Computed values

Within PBEsol, a (100)-oriented surface of SnZn2SiAs4 (space group #121) (5.7 Å film) is found to have a surface energy σ of 0.74 J m⁻².
Within r2SCAN+SOC, a (101)-oriented surface of WNb4Si3 (space group #140) (11.2 Å film) (remark: doubtful: it includes the strain energy of another functional's geometry) is found to have a surface energy σ of 2.39 J m⁻².
Within PBEsol, a (010)-oriented surface of TiLu2MgO6 (space group #14) (11.1 Å film) is found to have a surface energy σ of 1.38 J m⁻².
A (010)-oriented surface of AlGa2PAs2 (space group #44) (4.0 Å film) was studied in vdW-DF2 (remark: doubtful: it includes the strain energy of another functional's geometry), where its surface energy σ equals 0.55 J m⁻².
The (110) surface of La2PtAs (space group Cmcm) (8.1 Å film) was studied in SevenNet-l3i5 (machine-learned potential), where its surface energy σ equals 0.81 J m⁻².
Within LDA, a (11-20)-oriented surface of SnCuSb (space group #156) (4.0 Å film) (remark: doubtful: it includes the strain energy of another functional's geometry) is found to have a surface energy σ of 0.73 J m⁻².
A (11-20)-oriented surface of ZrCaP2 (space group #160) (7.6 Å film) was studied in r2SCAN, where its surface energy σ equals 1.11 J m⁻².
A (110)-oriented surface of La2MgCa (space group #99) (7.8 Å film) was studied in HSE06 (remark: doubtful: it includes the strain energy of another functional's geometry), where its surface energy σ equals 0.65 J m⁻².
Within LDA, the (010) surface of CoSn4 (space group Ccce) (11.5 Å film) (remark: doubtful: it includes the strain energy of another functional's geometry) is found to have a surface energy σ of 0.72 J m⁻².
Within HSE06, a (001)-oriented surface of Li2O (space group #136) (10.7 Å film) is found to have a surface energy σ of 1.24 J m⁻².
Within PBEsol, a (100)-oriented surface of RuZr5 (space group #12) (15.4 Å film) is found to have a surface energy σ of 1.69 J m⁻².
Within HSE06, a (110)-oriented surface of InPdPtCa (space group #216) (7.1 Å film) (remark: doubtful: it includes the strain energy of another functional's geometry) is found to have a surface energy σ of 0.72 J m⁻².